DFT results

Crystal & Method & Result \\
\hline
monoclinic Al$_{2}$O$_{3}$(100)/InP(110) heterointerface & r²SCAN+rVV10 with HSE06 band edges & barrier height for holes going from Al$_{2}$O$_{3}$ to InP -2.17 eV; barrier height for electrons going from InP to Al$_{2}$O$_{3}$ 3.09 eV \\
CdSiAs$_{2}$(110)/HgCdTe$_{2}$(100) [zincblende (110)] heterointerface & r²SCAN+rVV10 with HSE06 band edges & barrier height for holes going from CdSiAs$_{2}$ to HgCdTe$_{2}$ -0.0169 eV; barrier height for electrons going from HgCdTe$_{2}$ to CdSiAs$_{2}$ 1.00 eV \\
Fm-3m SrF2(110) on I4mm BaSrTi2O6(100) [perovskite (110)] & r²SCAN+rVV10 with HSE06 band edges & barrier height for holes going from SrF$_{2}$ to BaSrTi$_{2}$O$_{6}$ -3.01 eV; barrier height for electrons going from BaSrTi$_{2}$O$_{6}$ to SrF$_{2}$ 2.75 eV \\
CaF$_{2}$(111)/MgAl$_{2}$Se$_{4}$(0001) heterointerface, fit 2 & r²SCAN+rVV10 with HSE06 band edges & barrier height for holes going from CaF$_{2}$ to MgAl$_{2}$Se$_{4}$ -4.12 eV; barrier height for electrons going from MgAl$_{2}$Se$_{4}$ to CaF$_{2}$ 3.41 eV \\